Q: What does scalar-relativistic r2SCAN give for a free pair of neutral cobalt and nickel atoms (most stable electronic state found within the spin-unrestricted approach) (remark: spin-contaminated, so the true ground state's may differ)?
A: The net number of unpaired spins (0.25 Å apart) is 3 and the net number of unpaired spins (0.3 Å apart) is 3.